- amorphous Hf2Si2O5N2, reaction Si-O + H2O → Si-OH + H-O of one molecule with one Si-O bond, at one 1.64 Å bond picked for a low transition state, with the attacked Si bonded to 3 O and 1 N, and the leaving O to 1 Si and 2 Hf at angles of 90° and 138° to the bond: transition-state theory on r²SCAN+rVV10 (remark: not checked against measurements; a learned potential made the glass; other bonds change too; the search is unsure in glasses with a metal; includes the molecule's move from another atom, where it may react more easily; the attacked bond doesn't fully break; no tunnelling or back reaction) log10 rate coefficient (s⁻¹, molecule already at the bond, 400 °C) 8.7, log10 rate coefficient (s⁻¹, molecule already at the bond, 900 °C) 10.7
- complex of SnHCl with SiH$_{3}$SiH$_{2}$Cl formed when SnCl$_{2}$ and Si$_{2}$H$_{6}$ exchange ligands in the gas phase, multiplicity = 1: r²SCAN-D4//ωB97X-D3(BJ) (remark: not checked against measurements) H$_{rel}$ (298 K, separated reactants as zero) 31.5 kJ mol⁻¹
- Bi substituting for Cu at the Σ5 (210)[001] symmetric tilt grain boundary in fcc Cu, one Bi atom per 0.14 nm² of boundary, pulled along its normal at 0 K with the lateral lattice held, 30-site bicrystal 3.6 Å across at its narrowest with boundaries 12 Å apart: PBEsol (remark: not checked against measurements) change in peak tensile stress relative to the pristine grain boundary -42.9 %
- surface reaction OH(ads) → H(ads) + O(ads) on Si-terminated NbSi$_{2}$(10$\bar{1}$2): r²SCAN+rVV10//rev-vdW-DF2 (remark: the same calculation in rev-vdW-DF2 missed its lab check) E$_{TS}$ − E$_{IS}$, with the adsorbed reactant as initial state 1.03 eV
- Si2ON2 in Cmc21, Se on N's site: HSE06 d$_{min}$(Se–Si), q = +1 2.21 Å, magnitude of the Se displacement from its lattice site for defect charge +1 0.94 Å, d$_{min}$(Se–Si), q = -1 2.19 Å, magnitude of the Se displacement from its lattice site for defect charge -1 2.28 Å, d$_{min}$(Se–Si), q = -3 2.42 Å, magnitude of the Se displacement from its lattice site for defect charge -3 2.22 Å
- gas-phase dissociation Sn(OtBu)⁻ → Sn⁻ + OtBu: ωB97M-V//ωB97X-D3(BJ) (remark: not checked against measurements) reaction energy for dissociation at 0 K 2.98 eV
- surface reaction CH$_{3}$CH$_{2}$C(O)CHCHCHCH_ads → CH$_{3}$CHC(O)CHCHCHCH_ads + H_ads on single-crystal Ni(111): r²SCAN+rVV10//rev-vdW-DF2 (remark: the same calculation in rev-vdW-DF2 missed its lab check) E$_{TS}$ − E$_{IS}$, with the adsorbed reactant as initial state 0.39 eV
- short-circuited SrVO$_{3}$(001)/Hf$_{0.5}$Zr$_{0.5}$O$_{2}$(001)/SrVO$_{3}$(001) capacitor with a polar Pca2_1 film and SrO-terminated electrodes, 8 cation planes thick, ordered alloy, cubic perovskite SrVO3 strained to fit the film, abrupt single-domain model, polarization counted from cubic fluorite: RPBE on r²SCAN+rVV10 geometries (remark: not checked against measurements; the electrode is strained by up to 6.8%; sensitive to spin) through-thickness electric field in the film (positive along P, negative against it) 2.1 MV/cm
- Ta at the Mo site of a free-standing 2H-phase Janus MoSSe monolayer: dielectric-dependent range-separated hybrid r²SCAN (remark: such values missed their lab check) (+1/0) thermodynamic transition level above the valence band edge 0.14 eV, (+1/0) thermodynamic transition level below the conduction band edge 2.45 eV, (+1/0) transition level referenced to vacuum -6.19 eV, (0/-1) thermodynamic transition level above the valence band edge 0.94 eV, (0/-1) thermodynamic transition level below the conduction band edge 1.65 eV, (0/-1) transition level referenced to vacuum -5.39 eV
- NiAl(110) surface carrying 8.7 adsorbed iodine atoms per nm², with no adsorbates beforehand, cell area 0.92 nm²: RPBE//r²SCAN+rVV10 (remark: a rebuilt layer, which a real surface needn't reach; r2SCAN+rVV10 missed its lab check on level shifts) work function 4.88 eV, shift in work function (ΔΦ) caused by the surface modification 0.26 eV
- electron-impact ion-pair formation from gas-phase GaCl$_{3}$(OH$_{2}$) giving GaCl$_{2}$(OH$_{2}$)⁺ and Cl⁻: ωB97M-V//ωB97X-D3(BJ) (remark: not checked against measurements) 0 K thermochemical threshold energy 7.70 eV
- the aqueous cleavage of the Si-Ge bond of SiHF2-GeH3 (a cluster model of SiGe) by water, 3 further explicit waters, in pure water, associative path: ωB97M-V/C-PCM//B3LYP-D4 (remark: this method missed its lab check) G$_{rel}$ of the reactant complex (RC) at 25 °C, with the infinitely separated reactants set to zero 20.9 kJ mol⁻¹, ΔG(separated reactants → TS1) for Si-O formation with 2 H transfers at 25 °C 58.5 kJ mol⁻¹, G$_{rel}$ of the intermediate (adduct, 25 °C, separated reactants as reference) 37.0 kJ mol⁻¹, G$_{rel}$ of the second TS (Si–Ge bond rupture with 2 H transfers, 25 °C, isolated reactants = 0) 71.3 kJ mol⁻¹, ΔG of the product complex vs. separated reactants (25 °C) -87.3 kJ mol⁻¹
- aqueous cleavage of the Ge-Ge bond of Ge(GeH3)(OH)2-GeH3 (a cluster model of germanium) by HF with HCl, extra explicit H2O: 3, etchant: 1 mol/L, preassociated, mechanism: associative: PBE0-D3(BJ)/SMD//B3LYP-D4 (remark: this method missed its lab check) ΔG of the product complex vs. separated reactants (25 °C) 0.0 kJ mol⁻¹
- β-Ga2O3 in C2/m, C on O's site, on the O site with 3 Ga neighbours at a mean 1.87 Å, net spin 0 μB at charge +2 and 1 μB at charge +1, in a metastable form at charge +2: HSE06 + one-dimensional multiphonon theory (remark: one charge is never the lowest (negative U); a lower electronic state was found; from an extrapolated curve; other routes probably dominate; depends on where the coupling is taken; such values missed their lab check badly, and real capture can be far faster) direct MPE electron capture cross section at 300 K (initial charge +2) 1.9e-16 cm², direct MPE electron capture cross section at 150 K (initial charge +2) 7e-17 cm², direct MPE electron capture cross section at 450 K (initial charge +2) 4.5e-16 cm², electron capture coefficient C$_{n}$ at 300 K by direct multiphonon capture, initial charge state +2 4.3e-09 cm³/s, activation energy of the electron capture cross-section near 300 K, charge state +2 0.05 eV
- ligand exchange [TaO(OH)$_{3}$(H$_{2}$O)$_{2}$] + C$_{2}$H$_{6}$O$_{2}$ → [Ta(C$_{2}$H$_{4}$O$_{2}$)(OH)$_{3}$(H$_{2}$O)] + 2 H$_{2}$O in water, ligand, in any protonation state: ethylene glycol: r²SCAN-D4/SMD//B3LYP-D4 with 12 explicit outer waters (remark: not checked against measurements, and ωB97M-V/SMD's mean absolute error on binding constants is 1.8 log units) base-10 logarithm of the equilibrium constant at 25 °C 6.1
- wurtzite GaN in P63mc, interstitial H, charge 0, spin 1/2, about C3v symmetry, nucleus: N with 4 Ga at 1.94 to 1.96 Å, 2.43 Å from the atom with the most spin, mean of 3 alike: HSE06 (remark: this charge is never the stable one) ¹⁴N A-tensor eigenvalue of smallest magnitude 7.09 MHz, ¹⁴N HFC principal value A$_{ii}$ (second largest in magnitude) 7.10 MHz, A(¹⁴N) principal value (largest in magnitude) 14.7 MHz, core contribution to A$_{iso}$(¹⁴N) -2.23 MHz
- O vacancy decorated with 2 F atoms near the amorphous SiO$_{2}$/amorphous InGaZnO$_{4}$ interface, 0.3 Å deep in a-SiO$_{2}$, measured from interface 1: HISS (remark: one site in one model; a nearby site is lower; a lower state of another sort isn't counted; not checked against measurements) passivation reaction energy referenced to F$_{2}$ molecules, with the Fermi level at mid-gap of amorphous InGaZnO$_{4}$ (negative = exothermic) -5.66 eV, passivation reaction energy ΔE (reactants 2 HF, product H$_{2}$, negative if exothermic), E$_{F}$ at amorphous InGaZnO$_{4}$ midgap 0.42 eV
- intermediate 2 of the Hf(OH)$_{3}$-OHf(OH)$_{3}$ + H$_{2}$PO$_{4}$⁻ reaction in water (Hf–O scission, cluster model of HfO$_{2}$), 3 further explicit waters, etchant at 1 mol/L, a path on which the metal first binds the new group; at this point: with the bond whole and a new group other than water on the metal: ωB97M-V/SMD//B3LYP-D4 Wiberg index of the scissile Hf–O bond to the leaving group 0.85, IAO atomic charge at the Hf centre 1.67 e, IAO charge on the leaving O -0.85 e
- an isolated pair of neutral B and La atoms, lowest electronic state found, relative to the separate atoms: scalar-relativistic r²SCAN (remark: not checked against measurements; r2SCAN's free La atom has a configuration that isn't the lowest in CCSD(T)) V(r = 1.4 Å) 6.404 eV, V(r = 1.5 Å) 2.960 eV, V(r = 1.6 Å) 0.654 eV, V(r = 1.8 Å) -1.776 eV, V(r = 2 Å) -2.594 eV
- YRh$_{2}$Si$_{2}$ in No. 139: r²SCAN (remark: not checked against measurements) open-sheet share of the Fermi surface area 66 %, closed hole pockets, proportion of FS area 34 %
- w-ZnS, at its own relaxed lattice constants: HSE06 (remark: not checked against measurements) k_t² 0.2 %
- non-crystalline In–Ga–Zn oxide with [In]:[Ga]:[Zn] = 1:1:4, Zn atom (bonded to 4 O at 1.92 to 2.05 Å), defect-free, melt-quenched sample 3: HSE06 on r²SCAN geometries (remark: such values missed their lab check; a learned potential made the glass) ⁶⁷Zn quadrupole coupling constant (C_Q) 16.1 MHz
- diamond cubic Si in No. 227, Se$_{\mathrm{Si}}$ center, charge +2, atom: Se with 4 Si at 2.51 Å, part of the defect: PBEsol ΔSCF on r²SCAN geometries (remark: such values missed their lab check, which had only other elements; one k-point can split like atoms by about 0.3 eV; less sure, as charge may have moved towards the hole) Se 3d core-level shift with respect to Se_Si in the 0 charge state 1.22 eV
- gas-phase dissociative electron attachment e⁻ + Al(hfac) → Al + hfac⁻, hfac: hexafluoroacetylacetonato: PBE0-D3(BJ)//ωB97X-D3(BJ) (remark: not checked against measurements) 0 K thermochemical threshold energy 1.19 eV
- α-Al$_{2}$O$_{3}$, Cr$_{\mathrm{Al}}$ center, neutral charge state, spin moment 3 μ$_{B}$, defect density 1×10²⁰ cm⁻³, orientationally averaged: PBEsol (partly with r²SCAN force constants) + T-matrix and Boltzmann transport (remark: the same calculation in r2SCAN missed its lab check; leaves out scattering by the defect's spin or reorientation) κ$_{ph}$ at T = 200 K 63.4 W/m·K, κ$_{ph}$ at T = 400 K 24.1 W/m·K, κ$_{ph}$ at T = 600 K 15.4 W/m·K
- Si(110)/SiO$_{2}$ system, Si dangling bond (backed by three Si, a centre of the Pb family) near the interface, 0.7 Å into the Si from interface 2, total charge 0, reaction: Si• + HF → Si-F + H: r²SCAN+rVV10 (remark: one path at one site in one model; the released atom ends up bonded, not free; an end point may not be fully relaxed; more than one step, with one saddle converged; not checked against measurements) energy at the top of the minimum-energy path relative to the unreacted neutral dangling bond and isolated HF 0.79 eV
- vacancy-compensated Sc-doped ZrO$_{2}$ (monoclinic, P21/c) with 6.25% Sc on cation sites and 1.56% vacancies on O sites, ε$_{xx}$ = ε$_{yy}$ = +1% referred to the polar phase's (111) plane, this phase's own lowest-energy orientation, one SQS realization, Zr$_{30}$Sc$_{2}$O$_{63}$: r²SCAN (remark: not checked against measurements) calculated energy band gap (counting any defect levels) 3.98 eV
- interstitial vanadium inside the layer in free-standing monolayer 2H-WSe2: rev-vdW-DF2 (remark: the same atoms are lower as another defect; not checked against measurements) binding energy of the free neutral atom to the sheet (positive if bound) 2.16 eV
- amorphous oxide of Ga and Zn in the atomic ratio 1:2, Zn atom (bonded to 4 O; 3.27 Å from the defect) at interstitial H (charge +1; as a hydroxyl; nearest metals Zn at 2.5 Å, Zn at 2.7 Å, Zn at 2.8 Å, Ga at 2.8 Å and Ga at 3.1 Å): r²SCAN (remark: such values missed their lab check; a learned potential made the glass; includes a lasting rearrangement of the glass) ⁶⁷Zn quadrupole coupling constant (C_Q) 23.1 MHz, EFG tensor asymmetry 0.38
- rock salt Ga0.75Sc0.25N with compensating vacancies on 4.17% of the cation sites and compensating vacancies on 4.17% of the N sites, cell and ions relaxed to zero stress, single Ga$_{34}$Sc$_{12}$N$_{46}$ SQS cell: HSE06 on r²SCAN+rVV10 geometries (remark: the same calculation in r2SCAN+rVV10 missed its lab check) energy referenced to the wurtzite polymorph 403.5 meV per formula unit
- amorphous InGaZnO4, In atom (neighbours O at 2.09, 2.12, 2.21, 2.22, 2.24 and 2.25 Å; nearest metal Zn at 2.97 Å; 6.19 Å from the defect) at an O vacancy (charge +1; the missing O was bonded to 2 Ga and 1 Zn; nearest metals Ga at 2.3 Å, Zn at 2.7 Å, Ga at 3.2 Å, Ga at 3.3 Å and Zn at 3.5 Å): r²SCAN (remark: a learned potential made the glass; this form is never the stable one in HSE06) s-like net spin within the atom's PAW radius 0.001 electrons, atomic p spin population (PAW sphere) 0.000 electrons, d-orbital spin population in the atom's PAW sphere 0.000 electrons
- w-AlN, at its own relaxed lattice constants: PBEsol (remark: the same calculation in r2SCAN+rVV10 missed its lab check) high-frequency relative permittivity ε$_{∞}$ perpendicular to c 4.54, ε∞ (E ∥ c) 4.77